DFT results

We ran r²SCAN on the iridium cobalt nickel germanide Ir₂Co₅NiGe₄ (No. 42) (remark: doubtful) and found that its enthalpy of formation is -0.04 eV/atom.

When PdAg₂Sn₄ intermetallic (No. 166) is calculated with GGA-PBEsol, the enthalpy of formation is -0.15 eV/atom.

When BaSrMg₄Au₂Ag₂ (No. 38) is calculated with MACE-MPA-0 (machine-learned potential), the enthalpy of formation is -0.44 eV/atom.

When the titanium silver sulfide TiAg₃S₄ (No. 215) is calculated with mBEEF, the enthalpy of formation is -0.59 eV/atom.